Computed values

Within r2SCAN+SOC, the (11-20) BaPdZnAl surface (R3m, no. 160) (6.5 Å thick film) is found to have a work function of 2.31 eV. Within r2SCAN, the (010) Sc2VC2 surface (C2/c, no. 15) (9.7 Å thick film) is found to have a work function of 2.98 eV. Within r2SCAN+SOC, the (11-20) CsPtF6 surface (R-3m, no. 166) (12.0 Å thick film) is found to have a work function of 7.98 eV. Within HSE06, the (10-11) GdGa2 surface (P6/mmm, no. 191) (10.8 Å thick film) is found to have a work function of 3.96 eV.